DFT results

Compound & System & Theory & Remark & Thermochemical threshold energy at 0 K [eV] \\
\hline
gas-phase dissociative ionization e⁻ + W(CO)4(CNMe) → W(CO)4⁺ + CNMe + 2 e⁻ & CNMe: methyl isocyanide & PBE0-D3(BJ)//ωB97X-D3(BJ) & not checked against measurements & 10.47 \\
gas-phase dissociative electron attachment e⁻ + ZnMe(NHtBu) → Zn(NHtBu)⁻ + CH3 & - & PBE0-D3(BJ)//ωB97X-D3(BJ) & not checked against measurements & 1.94 \\
gas-phase EI fragmentation pathway SbHF + e⁻ → SbF + H⁺ + 2e⁻ & - & r²SCAN-D4//ωB97X-D3(BJ) & not checked against measurements & 16.14 \\
gas-phase dissociative electron attachment e⁻ + iPr-fmd → CH3CHNCHNCH(CH3)2⁻ + CH3 & parent molecule: the neutral radical of the N,N'-diisopropylformamidinato ligand & B2GP-PLYP-D3(BJ)//ωB97X-D3(BJ) & not checked against measurements & 0.99 \\
the gas-phase dissociative ionization e⁻ + SiH3(OCH2CF3) → SiH3⁺ + OCH2CF3 + 2 e⁻ & - & B2GP-PLYP-D3(BJ)//ωB97X-D3(BJ) & not checked against measurements & 12.78 \\
dissociative electron capture by gaseous AlClI to give AlI + Cl⁻ & - & CCSD(T)//ωB97X-D3(BJ) & not checked against measurements & -0.49 \\
the gas-phase dissociative ionization e⁻ + SeMeCl → SeCl⁺ + CH3 + 2 e⁻ & - & B2GP-PLYP-D3(BJ)//ωB97X-D3(BJ) & not checked against measurements & 11.80 \\
the gas-phase dissociative electron attachment e⁻ + WCl5(NEtMe) → WCl5⁻ + NEtMe & - & r²SCAN-D4//ωB97X-D3(BJ) & not checked against measurements & -0.91 \\
gas-phase dissociative electron attachment e⁻ + InMe2(SiCl3) → InMe(SiCl3) + CH3⁻ & - & PBE0-D3(BJ)//ωB97X-D3(BJ) & not checked against measurements & 2.64 \\
dissociative electron capture by gaseous CF$_2$Cl to give CFCl + F⁻ & - & CCSD(T)//ωB97X-D3(BJ) & not checked against measurements & 0.54 \\
the gas-phase dissociative electron attachment e⁻ + Si(O)HMe → Si(O)H⁻ + CH3 & - & B2GP-PLYP-D3(BJ)//ωB97X-D3(BJ) & not checked against measurements & 1.63 \\
the gas-phase dissociative ionization e⁻ + MoF3(NH2) → MoF2(NH2)⁺ + F + 2 e⁻ & - & PBE0-D3(BJ)//ωB97X-D3(BJ) & not checked against measurements & 12.87 \\
gas-phase dissociative electron attachment e⁻ + c-C4H3F5 → C4H2F5 (SMILES FC1[CH]C(F)(F)C1(F)F) + H⁻ & parent molecule: 1,1,2,2,3-pentafluorocyclobutane & PBE0-D3(BJ)//ωB97X-D3(BJ) & not checked against measurements & 3.64 \\
dissociative electron capture by gaseous SbOCl$_3$ to give SbOCl$_2$ + Cl⁻ & - & r²SCAN-D4//ωB97X-D3(BJ) & not checked against measurements & -0.94 \\
dissociative electron capture by gaseous MoOI$_2$ to give MoI$_2$ + O⁻ & - & B2GP-PLYP-D3(BJ)//ωB97X-D3(BJ) & not checked against measurements & 5.49 \\
gas-phase electron-impact dissociative ionization e + SnH$_2$F → SnHF⁺ + H + 2e & - & CCSD(T)//ωB97X-D3(BJ) & not checked against measurements & 10.93 \\
the gas-phase dissociative electron attachment e⁻ + Ni(N2) → Ni⁻ + N2 & - & r²SCAN-D4//ωB97X-D3(BJ) & not checked against measurements & -0.09 \\
the gas-phase dissociative electron attachment e⁻ + MoO2H2 → Mo(O)H2 + O⁻ & - & PBE0-D3(BJ)//ωB97X-D3(BJ) & not checked against measurements & 4.93 \\
gas-phase EI fragmentation pathway ReOF + e⁻ → ReF + O⁺ + 2e⁻ & - & CCSD(T)//ωB97X-D3(BJ) & not checked against measurements; some of this molecule's thresholds have a large triples correction; a ground state's spin is unsure & 20.13 \\
dissociative electron capture by gaseous TaFCl to give TaCl + F⁻ & - & CCSD(T)//ωB97X-D3(BJ) & not checked against measurements; includes a large, rough spin-orbit shift; a ground state's spin is unsure & 3.23 \\
the gas-phase dissociative ionization e⁻ + MoO(OH) → Mo(OH) + O⁺ + 2 e⁻ & - & CCSD(T)//ωB97X-D3(BJ) & not checked against measurements; a large triples correction & 20.28 \\
gas-phase DEA reaction SiF$_2$(OSiH$_3$) + e⁻ → SiF(OSiH$_3$)⁻ + F & - & CCSD(T)//ωB97X-D3(BJ) & not checked against measurements & 4.35 \\
gas-phase ion-pair formation e⁻ + SiEt(OMe) → Si(OMe)⁺ + C2H5⁻ + e⁻ & - & CCSD(T)//ωB97X-D3(BJ) & not checked against measurements & 9.39 \\
dissociative attachment of a free electron to an isolated OsO molecule producing Os and O⁻ & - & PBE0-D3(BJ)//ωB97X-D3(BJ) & not checked against measurements; a ground state's spin is unsure; lacks the spin-orbit correction & 3.64 \\
gas-phase EI fragmentation pathway SbOF$_3$ + e⁻ → SbOF$_2$ + F⁺ + 2e⁻ & - & PBE0-D3(BJ)//ωB97X-D3(BJ) & not checked against measurements & 20.89 \\
gas-phase dissociative ionization e⁻ + Te(iPr)2 → Te(iPr)⁺ + iPr + 2 e⁻ & - & r²SCAN-D4//ωB97X-D3(BJ) & not checked against measurements & 9.84 \\
the gas-phase dissociative ionization e⁻ + InMe2(SH) → InMe(SH)⁺ + CH3 + 2 e⁻ & - & PBE0-D3(BJ)//ωB97X-D3(BJ) & not checked against measurements & 9.11 \\
gas-phase dissociative electron attachment e⁻ + CrO2Me2 → Cr(O)Me2 + O⁻ & - & CCSD(T)//ωB97X-D3(BJ) & not checked against measurements; some of this molecule's thresholds have a large triples correction & 4.17 \\
gas-phase dissociative ionization e⁻ + AlCl2(OSiMe3) → AlCl(OSiMe3)⁺ (rearranged) + Cl + 2 e⁻ & - & B2GP-PLYP-D3(BJ)//ωB97X-D3(BJ) & not checked against measurements & 11.78 \\
dissociative electron capture by gaseous TiHF to give TiF + H⁻ & - & PBE0-D3(BJ)//ωB97X-D3(BJ) & not checked against measurements & 2.08 \\
gas-phase dissociative ionization e⁻ + SnCl3(NHMe) → SnCl3 + NHMe⁺ (rearranged) + 2 e⁻ & - & ωB97M-V//ωB97X-D3(BJ) & not checked against measurements & 8.67 \\
gas-phase EI fragmentation pathway InHBr$_2$ + e⁻ → InHBr + Br⁺ + 2e⁻ & - & ωB97M-V//ωB97X-D3(BJ) & not checked against measurements & 15.07 \\